First-principles data

- PtMnSe₂S₂, nanosheet: MACE-MPA-0 (machine-learned potential) enthalpy of mixing from the two-dimensional end members MnPtS₄ and MnPtSe₄ of the same structure type -7.347 meV/atom